formula  symmetry  method  lattice constant a [Å]  lattice parameter b [Å]  unit cell dimension c [Å]  mass density [g/cm³]  avg. NN distance r_NN [Å]  minimum interatomic distance [Å]
In2GaAs3  Imm2, #44  PBEsol  4.202  12.61  5.953  5.516  2.521  2.463